crystal, case, method, remark, ¹¹⁵In hyperfine tensor average (Axx + Ayy + Azz)/3 [MHz], principal hyperfine parameter Aii of ¹¹⁵In (smallest in magnitude) [MHz], ¹¹⁵In hyperfine coupling tensor principal component (intermediate in magnitude) [MHz], principal value of A(¹¹⁵In) with the largest magnitude [MHz]
low-density amorphous InGaZnO4 (4.75 g/cm³), "In atom (neighbours O at 2.05, 2.08, 2.09 and 2.13 Å; H at 2.33 Å; nearest metal Ga at 3.08 Å; 2.27 Å from the defect) at an O vacancy holding one H (charge 0; as H on metal; the missing O was bonded to 2 In and 1 Ga; nearest metals Ga at 1.8 Å, In at 2.3 Å, Zn at 2.9 Å, In at 3.0 Å and Ga at 3.1 Å)", LAK on r2SCAN geometries, not checked against measurements; a learned potential made the glass; the isotropic part lacks core polarization; this form is never the stable one in HSE06, 65.1, 63.4, 64.0, 67.9